Computed values

Compound, Space group, Case, Functional, Remark, Result
monoclinic HfO₂, -, "vacancy-H pair (V_O–Hᵢ), 4-coordinate O site, mean O–Hf bond length 2.20 Å, spin-only moments 0 μB (charge -1) and 1 μB (charge -2)", DFT (r2SCAN), from an extrapolated curve; such values missed their lab check, "reorganization energy in charge state -2, from the optimized geometry of charge state -1 0.62 eV; SHR in charge state -2, from the geometry of charge state -1 16"
anatase TiO2, I41/amd, "Y on Ti's site, net spin 2 μB at charge +1 and 1 μB at charge 0", hybrid DFT (HSE06), the same atoms are lower as another defect; from an extrapolated curve; such values missed their lab check, "reorganization energy in charge state +1, from the optimized geometry of charge state 0 1.31 eV; SHR in charge state +1, from the geometry of charge state 0 33"
wurtzite GaN, P6₃mc, "P-F pair (P_N–Fᵢ), spin state with total moment 0 μB for defect charge +3 and 1 μB for defect charge +2, metastable form of the defect at charge +2", DD-r2SCAN, it has rearranged away from the named sites; one charge is never the lowest (negative U); such values missed their lab check, "reorganization energy in charge state +3, from the optimized geometry of charge state +2 1.19 eV; SHR in charge state +3, from the geometry of charge state +2 48; effective phonon energy at charge +3, +3/+2 configuration coordinate 23 meV; effective phonon energy at charge +2, +3/+2 configuration coordinate 25 meV; FWHM at 0 K of the luminescence from hole capture by a centre of charge +2 0.45 eV"
zinc-blende GaP, -, "Pt atom occupying a Ga lattice site (Pt_Ga), net spin moment: 1 μB for charge -2, 0 μB for charge -3", hybrid DFT (HSE06), such values missed their lab check, "reorganization energy in charge state -2, from the optimized geometry of charge state -3 0.19 eV; SHR in charge state -2, from the geometry of charge state -3 11; effective phonon energy at charge -2, -2/-3 configuration coordinate 15 meV; reorganization energy in charge state -3, from the optimized geometry of charge state -2 0.17 eV; SHR in charge state -3, from the geometry of charge state -2 11; effective phonon energy at charge -3, -2/-3 configuration coordinate 14 meV"
4H-SiC, -, "Si-O pair (Si_C–Oᵢ), h configuration on the C sublattice, M(q = +2) = 0 μ_B, M(q = +1) = 1 μ_B, with the q = +1 state metastable", hybrid DFT (HSE06), one charge is never the lowest (negative U); such values missed their lab check, "reorganization energy in charge state +2, from the optimized geometry of charge state +1 1.30 eV; SHR in charge state +2, from the geometry of charge state +1 31; effective phonon energy at charge +2, +2/+1 configuration coordinate 40 meV; reorganization energy in charge state +1, from the optimized geometry of charge state +2 0.81 eV; SHR in charge state +1, from the geometry of charge state +2 24; effective phonon energy at charge +1, +2/+1 configuration coordinate 31 meV"
m-ZrO₂, -, "C in an interstitial position (Cᵢ), spin state with total moment 1 μB for defect charge -3 and 0 μB for defect charge -4, metastable form of the defect at charge -4", DD-r2SCAN, one charge is never the lowest (negative U); the same atoms are lower as another defect; such values missed their lab check, "reorganization energy in charge state -3, from the optimized geometry of charge state -4 1.51 eV; SHR in charge state -3, from the geometry of charge state -4 59; effective phonon energy at charge -3, -3/-4 configuration coordinate 22 meV; reorganization energy in charge state -4, from the optimized geometry of charge state -3 1.20 eV; SHR in charge state -4, from the geometry of charge state -3 49; effective phonon energy at charge -4, -3/-4 configuration coordinate 20 meV"
α-Al₂O₃, R3̄c, "Cu in an interstitial position (Cuᵢ), spin state with total moment 1 μB for defect charge 0 and 0 μB for defect charge -1, metastable form of the defect at charge -1", hybrid DFT (HSE06), one charge is never the lowest (negative U); such values missed their lab check, "reorganization energy in charge state 0, from the optimized geometry of charge state -1 1.61 eV; SHR in charge state 0, from the geometry of charge state -1 56; effective phonon energy at charge 0, 0/-1 configuration coordinate 23 meV; reorganization energy in charge state -1, from the optimized geometry of charge state 0 1.30 eV; SHR in charge state -1, from the geometry of charge state 0 41; effective phonon energy at charge -1, 0/-1 configuration coordinate 24 meV"
InGaZnO₄, P2/m, "Ga-vacancy pair (Ga_Zn–V_In), cations ordered, In site, first shell of 6 O with mean distance 2.19 Å, m_tot = 2 μB at q = 0 and 1 μB at q = -1", HISS, one charge is never the lowest (negative U); the same atoms are lower as another defect; such values missed their lab check, "reorganization energy in charge state 0, from the optimized geometry of charge state -1 1.44 eV; SHR in charge state 0, from the geometry of charge state -1 48; effective phonon energy at charge 0, 0/-1 configuration coordinate 27 meV; reorganization energy in charge state -1, from the optimized geometry of charge state 0 1.55 eV; SHR in charge state -1, from the geometry of charge state 0 45; effective phonon energy at charge -1, 0/-1 configuration coordinate 31 meV"